Calculated properties

DFT-r2SCAN predicts that hydrogen at the Σ19 (331)[1$\bar{1}$0] symmetric tilt grain boundary in fcc copper (interstitial solute, areal density 0.9 nm⁻²) has a minimum H–Cu separation of 1.77 Å, a net atomic charge of the H solute from Bader analysis of -0.29 e and a Δδ$_n$ (normal expansion, relative to clean GB) of 0.03 Å.